amorphous InGaZnO4, Ga atom (bonded to 4 O; 3.25 Å from the defect) at interstitial H (charge +1; as a hydroxyl; nearest metals Zn at 2.4 Å, Zn at 2.5 Å, Zn at 2.6 Å, In at 2.7 Å and Zn at 2.9 Å) by HSE06 on r2SCAN geometries (remark: such values missed their lab check; a learned potential made the glass; includes a lasting rearrangement of the glass) => ⁷¹Ga quadrupolar coupling constant C_Q 16.8 MHz